Simulation summary

Crystal  Space group  Case  Method  Remark  Result
low-density non-crystalline SiO2  -  one He atom, lowest-energy interstitial site of one cell, centre 3.08 Å from the nearest pristine host atom, shortest contact with the host He···O 3.09 Å  PBE0-D3(BJ) on r2SCAN+rVV10 geometries  not checked against measurements; the glass is a bond-switching model  solution energy (from the free gas, negative if bound) -0.04 eV
TiSi2  Fddd, orthorhombic  lanthanum-on-titanium substitution  optB86b-vdW on r2SCAN geometries  not checked against measurements  solution energy (against bulk La and bulk Ti) 4.26 eV
MoSi2  I4/mmm, tetragonal  platinum interstitial  optB86b-vdW on r2SCAN geometries  not checked against measurements; may not be converged with the cell's size  solution energy (against bulk Pt) 3.64 eV
W  Im-3m  O trapped at a vacancy, O next to 5 W, including the vacancy's formation, O taken from O2 gas  RPBE on rescaled r2SCAN geometries  not checked against measurements  solution energy (without zero-point energy) 1.38 eV; solution energy (with zero-point energy from r2SCAN) 1.40 eV
Al  Fm-3m  interstitial O, most stable site, O next to 4 Al, O taken from H2O with release of H2  RPBE on rescaled r2SCAN geometries  the same calculation in r2SCAN missed its lab check on heats of solution  solution energy (without zero-point energy) -0.58 eV; solution energy (with zero-point energy from r2SCAN) -0.78 eV
cobalt interstitial in hydrogenated SiCN glass, 39 at.% hydrogen  -  defect charge +3, EF at mid-gap, mean over cells (lowest-energy site in each)  DFT (r2SCAN)  not checked against measurements; the glass is a bond-switching model; charge or spin leaves the guest in some cells; the glass settled further in some cells  solution energy (against bulk Co) 7.42 eV; solution energy (against a free Co atom) 2.80 eV
TiN  Fm-3m, cubic  gold-on-titanium substitution  RPBE on r2SCAN geometries  not checked against measurements  solution energy (against bulk Au and bulk Ti) 7.93 eV
Ta  Im-3m, cubic  substitutional copper atom  RPBE on r2SCAN geometries  not checked against measurements  solution energy (against bulk Cu) 0.61 eV
TiAl  P4/mmm, tetragonal  B at a vacancy trap on the Ti sublattice, vacancy creation plus B insertion beside 4 Ti and 8 Al, B2H6 dissociating to supply B and give off H2, removed Ti at the pure element's chemical potential  RPBE on rescaled r2SCAN geometries  not checked against measurements; run without spin, though r2SCAN would give the crystal moments; it has a very soft mode at the vacancy, so its vibrations are rough  solution energy (with zero-point energy from r2SCAN) 1.49 eV
interstitial Ag atom in hydrogenated amorphous silicon containing 10 at.% hydrogen  -  defect charge -1, EF at mid-gap, mean over cells (lowest-energy site in each)  PBEsol on r2SCAN geometries  not checked against measurements; a learned potential made the glass  solution energy (against bulk Ag) 0.17 eV; solution energy (against a free Ag atom) -2.92 eV
a-SiN:H with 20 at.% H (Si44N62H26 model)  -  one H2O molecule, lowest-energy interstitial site of one cell, centre 2.12 Å from the nearest pristine host atom, shortest contact with the host H···N 1.88 Å  r2SCAN on r2SCAN+rVV10 geometries  not checked against measurements; the glass is a bond-switching model; for the intact gas, which may also react with the glass  solution energy (from the free gas, negative if bound) -0.21 eV
interstitial Ir in amorphous HfSiO4  -  defect charge +1, EF at mid-gap, mean over cells (lowest-energy site in each)  r2SCAN+rVV10 on r2SCAN geometries  not checked against measurements; a learned potential made the glass  solution energy (against bulk Ir) 3.44 eV; solution energy (against a free Ir atom) -4.14 eV
Si32P4O74 model of phosphosilicate glass with one phosphorus atom per eight silicon atoms  -  one CO molecule, lowest-energy interstitial site of one cell, centre 3.23 Å from the nearest pristine host atom, shortest contact with the host C···O 3.14 Å  r2SCAN+rVV10  not checked against measurements; the glass is a bond-switching model  solution energy (from the free gas, negative if bound) -0.37 eV; zero-point correction to the solution energy 0.02 eV
amorphous SiO2 with one OH group to six Si (modelled as Si36O75H6)  -  one NH3 molecule, at one cell's lowest site, centred 2.4 Å from the nearest atom of the undisturbed glass, closest contact N to H 1.62 Å  rev-vdW-DF2 on r2SCAN+rVV10 geometries  not checked against measurements; the glass is a bond-switching model  solution energy (from the free gas, negative if bound) -0.80 eV
an extra Zn atom in amorphous SiO2 with one OH group to six Si  -  charge 0, mean over cells' lowest sites  PBEsol on r2SCAN geometries  not checked against measurements; the glass is a bond-switching model  solution energy (against bulk Zn) 0.90 eV; solution energy (against a free Zn atom) -0.68 eV
amorphous Si42C10O64 cell representing H-free SiOC with 9 at.% C  -  one CO molecule, lowest-energy interstitial site of one cell, centre 3.19 Å from the nearest pristine host atom, shortest contact with the host C···O 3.03 Å  r2SCAN on r2SCAN+rVV10 geometries  not checked against measurements; the glass is a bond-switching model; for the intact gas, which may also react with the glass  solution energy (from the free gas, negative if bound) -0.14 eV